| crystal | symmetry | system | theory | remark | result |
|---|---|---|---|---|---|
| bare RuAl(110) | - | C atom (in C2H5Zn; bonded to 3 H and C) of reacted ZnEt2 (split into C2H5Zn (on Ru) and C2H5 (on Ru)), coverage 1.00 per nm² | r2SCAN on r2SCAN+rVV10 geometries | other products may be lower | Bader effective charge of carbon in the ground state 0.06 e |
| clean (100) surface of TiN | - | C atom (bonded to 3 H and C; one of 2 alike) of intact adsorbed AlMe2(OiPr), coverage 0.86 per nm² | r2SCAN on r2SCAN+rVV10 geometries | - | Bader effective charge of carbon in the ground state 0.07 e |
| bare (0001)-oriented ruthenium surface | - | C atom (in C2H3O; bonded to 3 H and C) of reacted MeCHO (split into C2H3O (on Ru) and H (on Ru)), coverage 0.99 per nm² | r2SCAN on r2SCAN+rVV10 geometries | other products may be lower | Bader effective charge of carbon in the ground state -0.03 e; Bader charge of C with the core hole (hole charge included) -1.13 e; ΔN_Bader of the adsorbate (core-hole state minus ground state, overestimates charge transfer) 0.58 |
| bare Cu(111) | - | C atom (bonded to O and 2 C; one of 2 alike) of intact adsorbed acetylacetone (enol), coverage 1.14 per nm² | r2SCAN on r2SCAN+rVV10 geometries | - | Bader effective charge of carbon in the ground state 0.77 e; Bader charge of C with the core hole (hole charge included) -0.41 e; ΔN_Bader of the adsorbate (core-hole state minus ground state, overestimates charge transfer) 1.01; spread of the C 1s initial-state shifts across like atoms (highest minus lowest) 0.07 eV |
| H/Si(100)-(2×1) (1 ML, one H per dimer atom) | - | C atom (in C4H9O; bonded to 2 H, O and C) of reacted butanal (turned into C4H9O (with H from the slab, on Si)), coverage 0.85 per nm² | r2SCAN on r2SCAN+rVV10 geometries | other products may be lower | Bader effective charge of carbon in the ground state 0.50 e; Bader charge of C with the core hole (hole charge included) -0.57 e; ΔN_Bader of the adsorbate (core-hole state minus ground state, overestimates charge transfer) 0.17 |
| amorphous Al2O3 surface with F at an areal density of 7.2 atoms/nm² | - | C atom (bonded to H, N and C; one of 2 alike) of intact adsorbed pyridine, coverage 0.90 per nm² | r2SCAN on r2SCAN+rVV10 geometries | one small patch, and a learned potential made the glass; the surface is metastable, as it has a lower form | Bader effective charge of carbon in the ground state 0.42 e; Bader charge of C with the core hole (hole charge included) -0.69 e; ΔN_Bader of the adsorbate (core-hole state minus ground state, overestimates charge transfer) 0.09; spread of the C 1s initial-state shifts across like atoms (highest minus lowest) 0.11 eV |
| gaseous aniline | - | C atom (bonded to N and 2 C), isolated molecule | r2SCAN on r2SCAN+rVV10 geometries | - | Bader effective charge of carbon in the ground state 0.23 e; Bader charge of C with the core hole (hole charge included) -0.84 e |
| α-cristobalite SiO2(101) slab with single (Q3) silanols at a coverage of 4.9 nm⁻² | - | C atom (in C6H17HfN2O2; bonded to 3 H and N; one of 2 alike) of the adsorbed product of the step O-Hf(NEtMe)3* + H2O2 → O-Hf(NEtMe)2(OOH)* + HNEtMe (earlier: Hf(NEtMe)4 binds at O-H and loses NEtMe as HNEtMe), coverage 0.61 per nm² | r2SCAN on r2SCAN+rVV10 geometries | the product may have lower forms | Bader effective charge of carbon in the ground state 0.36 e; Bader charge of C with the core hole (hole charge included) -0.73 e; ΔN_Bader of the adsorbate (core-hole state minus ground state, overestimates charge transfer) 0.10; spread of the C 1s initial-state shifts across like atoms (highest minus lowest) 0.10 eV |
| Si0.5Ge0.5(100)-(2×1) with the dangling bond of every dimer atom saturated by one H | - | C atom (in C5H3F6O2; bonded to 2 C and O) of reacted hexafluoroacetylacetone (enol) (turned into C5H3F6O2 (with H from the slab, on Si)), coverage 0.82 per nm² | r2SCAN on r2SCAN+rVV10 geometries | one random arrangement of the alloy; other products may be lower | Bader effective charge of carbon in the ground state 0.71 e; Bader charge of C with the core hole (hole charge included) -0.53 e; ΔN_Bader of the adsorbate (core-hole state minus ground state, overestimates charge transfer) 0.11 |
| 4H-SiC | P63mc | O on C's site next to P on Si's site, 4H polytype, charge +1, on the Si site with 4 C at 1.88 to 1.89 Å and the C site with 4 Si at 1.88 to 1.90 Å, atom: C with 1 P at 1.85 Å and 3 Si at 1.87 to 1.91 Å, 1.9 Å from the defect | DFT-r2SCAN | - | ground-state partial charge on carbon from Bader analysis -2.47 e; Bader charge difference Δq of C (defective minus pristine crystal) 0.26 e |
| bare NiSi(010), in the setting Pnma, whose b is the shortest axis | - | C atom (in CH3AlCl; bonded to 3 H and Al) of reacted AlMe2Cl (split into CH3AlCl (on Ni and Si) and CH3 (on Si)), coverage 0.89 per nm² | r2SCAN on r2SCAN+rVV10 geometries | the thin slab distorts; the surface is metastable, as it has a lower form; other products may be lower | Bader effective charge of carbon in the ground state -0.77 e; Bader charge of C with the core hole (hole charge included) -1.36 e; ΔN_Bader of the adsorbate (core-hole state minus ground state, overestimates charge transfer) 0.51 |
| bare Mo(110) | - | C atom (bonded to H and 2 C, and to Mo of the surface; C-C 1.43 to 1.46 Å, C-surface Mo 2.21 Å; one of 3 alike) of intact adsorbed benzene, coverage 0.89 per nm² | r2SCAN on r2SCAN+rVV10 geometries | - | Bader effective charge of carbon in the ground state -0.15 e; Bader charge of C with the core hole (hole charge included) -1.29 e; ΔN_Bader of the adsorbate (core-hole state minus ground state, overestimates charge transfer) 0.86 |
| clean (-111)-oriented monoclinic HfO2 surface | - | C atom (in C2H5S; bonded to 2 H, C and S) of reacted EtSH (split into C2H5S (on Hf) and H (on O)), coverage 0.76 per nm² | r2SCAN on r2SCAN+rVV10 geometries | other products may be lower | Bader effective charge of carbon in the ground state -0.04 e; Bader charge of C with the core hole (hole charge included) -1.09 e; ΔN_Bader of the adsorbate (core-hole state minus ground state, overestimates charge transfer) 0.22 |
| hydroxylated m-ZrO2(-111) at a bridging OH coverage of 4.5 nm⁻² | - | C atom (in C2F3O2; bonded to 2 O and C) of reacted CF3COOH (split into C2F3O2 (on Zr) and H (on O)), coverage 0.75 per nm² | r2SCAN on r2SCAN+rVV10 geometries | other products may be lower; less sure, as electrons probably drifted into a level that the hole pulls down | Bader charge of C with the core hole (hole charge included) 0.58 e; ΔN_Bader of the adsorbate (core-hole state minus ground state, overestimates charge transfer) 0.32 |
| bare AlN(10-10) | - | C atom (in C6H18HfN3; bonded to 3 H and N; C-N 1.46 Å) of the adsorbed product of the step Hf(NMe2)4 → Hf(NMe2)3* + NMe2*, coverage 1.08 per nm² | r2SCAN on r2SCAN+rVV10 geometries | the product may have lower forms | Bader effective charge of carbon in the ground state 0.34 e; Bader charge of C with the core hole (hole charge included) -0.79 e; ΔN_Bader of the adsorbate (core-hole state minus ground state, overestimates charge transfer) 0.18 |
| TiSi2(001) (Strukturbericht C54, clean surface) | - | C atom (bonded to H and 2 C; one of 2 alike) of intact adsorbed MgCp2, coverage 0.64 per nm² | r2SCAN on r2SCAN+rVV10 geometries | the thin slab distorts; the surface is metastable, as it has a lower form; partly dissociated, with a bond stretched by over 18% | Bader effective charge of carbon in the ground state -0.16 e; Bader charge of C with the core hole (hole charge included) -1.24 e; ΔN_Bader of the adsorbate (core-hole state minus ground state, overestimates charge transfer) 0.46 |
| bare CoSi2(111), ending in a Si-Co-Si trilayer | - | C atom (in C2H5; bonded to 2 H and C, and to Si of the surface) of reacted GaEt3 (split into C4H10Ga (on Co and Si) and C2H5 (on Si)), coverage 0.91 per nm² | r2SCAN on r2SCAN+rVV10 geometries | other products may be lower | Bader effective charge of carbon in the ground state -0.64 e; Bader charge of C with the core hole (hole charge included) -1.34 e; ΔN_Bader of the adsorbate (core-hole state minus ground state, overestimates charge transfer) 0.50 |
| β-Si3N4(0001) surface with 6.0 NH2 and 6.0 NH groups per nm² | - | C atom (in C5H13O2Si; bonded to 3 H and C) of the adsorbed product of the step N-H* + Si(nPr)(OMe)3 → N-Si(nPr)(OMe)2* + MeOH, coverage 0.67 per nm² | r2SCAN on r2SCAN+rVV10 geometries | the product may have lower forms | Bader effective charge of carbon in the ground state -0.01 e; Bader charge of C with the core hole (hole charge included) -1.10 e; ΔN_Bader of the adsorbate (core-hole state minus ground state, overestimates charge transfer) 0.06 |
| gaseous butylphosphonic acid (BuPO3H2) | - | C atom (bonded to 2 H, C and P), isolated molecule | r2SCAN on r2SCAN+rVV10 geometries | - | Bader effective charge of carbon in the ground state -0.64 e; Bader charge of C with the core hole (hole charge included) -1.37 e |
| gaseous chlorodimethylgallium (GaMe2Cl) | - | C atom (bonded to 3 H and Ga; one of 2 alike), isolated molecule | r2SCAN on r2SCAN+rVV10 geometries | - | Bader effective charge of carbon in the ground state -0.34 e; Bader charge of C with the core hole (hole charge included) -1.22 e |
| bare (111)-oriented rhodium surface | - | C atom (bonded to H, 2 C and Mg; one of 5 alike) of intact adsorbed MgCp2, coverage 1.01 per nm² | r2SCAN on r2SCAN+rVV10 geometries | partly dissociated, with a bond stretched by over 18%; at best metastable, as a reacted form is lower | Bader effective charge of carbon in the ground state -0.05 e; spread of the C 1s initial-state shifts across like atoms (highest minus lowest) 0.27 eV |
| bare (111)-oriented iridium surface | - | C atom (bonded to 2 O and C, and to Ir of the surface) of intact adsorbed CF3COOH, coverage 0.98 per nm² | r2SCAN on r2SCAN+rVV10 geometries | - | Bader effective charge of carbon in the ground state 0.96 e; Bader charge of C with the core hole (hole charge included) 0.06 e; ΔN_Bader of the adsorbate (core-hole state minus ground state, overestimates charge transfer) 0.80 |
| added carbon atom in amorphous W2N | - | in one cell, at the highest saddle of the easiest endless path, with nearby atoms W 2.04, W 2.05, W 2.09, W 2.13, W 2.50 Å away | DFT-r2SCAN | a learned potential made the glass | C Bader charge -1.40 e; approximate partial molar volume of carbon (per atom) 7.2 Å3; max. host atom displacement (W moves most) 0.66 Å |
| RuSi | Pm-3m | V_Si–C complex, C next to 1 Si and 4 Ru | DFT-r2SCAN | - | Bader charge on C -1.35 e; C Bader volume 10.1 Å3 |
| gaseous bis(cyclopentadienyl)iron (FeCp2) | - | C atom (bonded to H, 2 C and Fe; one of 10 alike), isolated molecule | r2SCAN on r2SCAN+rVV10 geometries | - | Bader effective charge of carbon in the ground state -0.18 e; Bader charge of C with the core hole (hole charge included) -1.24 e |
| bare (110)-oriented tungsten surface | - | C atom (in C8H22MoN4; bonded to 2 H and N, and to W of the surface) of reacted Mo(NMe2)4 (split into C8H22MoN4 (on W) and 2 × H (on W)), coverage 0.88 per nm² | r2SCAN on r2SCAN+rVV10 geometries | other products may be lower | Bader effective charge of carbon in the ground state -0.01 e; Bader charge of C with the core hole (hole charge included) -0.83 e; ΔN_Bader of the adsorbate (core-hole state minus ground state, overestimates charge transfer) 0.81 |